Computed values

compound & space group & system & theory & VBM depth below vacuum [eV] \\
\hline
HgTiN2 & P3m1 & (11-20) surface, 5.1 Å film & PBE & 4.6 \\